Computed values

Compound; Symmetry; Case; Method; Remark; First (lowest) phonon-scattering resonance frequency, from phase shifts, whether sharp or broad [THz]
4H-SiC; P63mc; Pb on C's site, 4H polytype, hexagonal (h) C site, neutral; r2SCAN + T-matrix; not checked against measurements; 3.1